Compound & Symmetry & Case & Functional & Quadrupole coupling eQVzz/h of ²⁷Al [MHz] & Net spin on the atom (in its Voronoi cell) [electrons] \\
\hline
wurtzite aluminum nitride & P6₃mc, No. 186 & Sc-Hf pair (Sc_Al–Hf_Al), charge 0, spin 1/2, about C1 symmetry, nucleus: Al with 4 N at 1.86 to 1.92 Å, 3.05 Å from the atom with the most spin & PBEsol on HSE06 geometries & 3.29 & 0.083 \\